formula  case  method  remark  smallest bonded Ti–N distance [Å]  longest Ti–N bond [Å]  bond length between surface Ti and adsorbate In [Å]
bare (100) face of TiN  surface Ti atom (bonded to 5 N, and to In of the adsorbate; 0.1 Å below the adsorbate-free surface's top heavy atom) beside the adsorbed product of the step InMe3 → InMe2* + Me*, coverage = 0.86/nm2  r2SCAN+rVV10  the product may have lower forms  2.05  2.21  2.79